First-principles data

W4Ti2C3Si3 in P3m1 was studied in DFT (PBEsol), where its ρ(300 K) equals 71 micro-ohm cm.